Computed values

r2SCAN run on TiN (titanium nitride) in Fm3̄m, #225, (111) slab, stepped cleavage, slab 17.1 Å thick, in-plane lattice vectors of 5.98 and 5.98 Å at 60° to each other, top nitrogen atom of one face (remark: r2SCAN probably overstates the clean faces' magnetism) finished: QTAIM atomic charge = -1.49 e, closest N-Ti contact = 1.938 angstrom
r2SCAN run on Si in Fd-3m, (110) surface, 19.2 Å slab, with a stepped cut in a cell of 7.69 × 10.88 Å, on one of the slab's two faces, for the Si atom 1.34 Å below the outermost atom finished: Bader charge (the lowest of its 3 distinct values) = -0.05 e, Bader charge (the 2nd lowest of its 3 distinct values) = 0.00 e, Bader charge (the highest of its 3 distinct values) = 0.03 e, shortest Si-Si distance (the lower of its 2 distinct values) = 2.338 Å, shortest Si-Si distance (the higher of its 2 distinct values) = 2.379 Å
r2SCAN run on AlN (aluminum nitride) in P6₃mc, #186, (011̄2) slab, Al atom lying 1.30 Å under the outermost atom on one side of a 18.3 Å wurtzite slab, cut with steps in a 6.21 Å × 7.96 Å cell of angle 67° (remark: may depend on the slab's thickness) finished: QTAIM atomic charge = 2.39 e, closest Al-N contact = 1.992 angstrom
r2SCAN run on TiC (titanium carbide) in Fm3̄m, #225, (311) slab, 15.7 Å slab, cut between atomic planes 0.65 Å apart, with C outermost on one side and Ti on the other, reconstructed in a cell of 5.30 × 6.12 Å at 107°, on the side cut with Ti outermost, for the Ti atom 1.23 Å below the outermost atom (remark: may depend on the slab's thickness; r2SCAN probably overstates the clean faces' magnetism) finished: QTAIM atomic charge = 1.68 e, closest Ti-C contact = 2.047 angstrom, atomic moment μat = 0.15 μ_B
r2SCAN run on NiSi in Pnma, (100) surface, MnP-type structure, axes b < a < c, 15.3 Å slab, cut between atomic planes 0.87 Å apart, with Ni outermost on one side and Si on the other, reconstructed in a cell of 5.56 × 6.69 Å, on the side cut with Si outermost, for the Ni atom 1.78 Å below the outermost atom (remark: r2SCAN probably overstates the clean faces' magnetism) finished: QTAIM atomic charge = -0.41 e, closest Ni-Si contact = 2.266 angstrom
r2SCAN run on ZrC (zirconium carbide) in Fm3̄m, #225, (110) slab, outermost C atom of a stepped slab, thickness 16.7 Å, in-plane cell 4.71 Å × 6.66 Å finished: QTAIM atomic charge = -1.83 e, closest C-Zr contact = 2.2 angstrom
r2SCAN run on CaF2 in Fm-3m, (110) surface, fluorite-type structure, 15.4 Å slab, with a stepped cut in a cell of 3.84 × 10.87 Å, for the Ca atom 0.18 Å below the outermost atom finished: QTAIM atomic charge = 1.69 e, closest Ca-F contact = 2.22 angstrom
r2SCAN run on MgO (magnesium oxide) in Fm3̄m, #225, (210) slab, 15.9 Å slab, cut between atomic planes 0.94 Å apart, with Mg and O outermost on both sides, reconstructed in a cell of 4.20 × 9.38 Å, for the O atom 0.92 Å below the outermost atom finished: QTAIM atomic charge = -1.67 e, closest O-Mg contact = 1.986 angstrom
r2SCAN run on NiAl (nickel monoaluminide) in Pm3̄m, #221, (111) slab, slab thickness 16.5 Å, stepped cleavage surface, lateral cell dimensions 4.05 × 7.01 Å, Al at depth 0.50 Å from the uppermost atom finished: QTAIM atomic charge = 1.39 e, closest Al-Ni contact = 2.394 angstrom
r2SCAN run on NbC (niobium monocarbide) in Fm3̄m, #225, (111) slab, stepped cleavage, slab 15.5 Å thick, in-plane lattice vectors of 6.34 and 6.34 Å at 60° to each other, top carbon atom of one face finished: QTAIM atomic charge = -1.44 e, closest C-Nb contact = 2.074 angstrom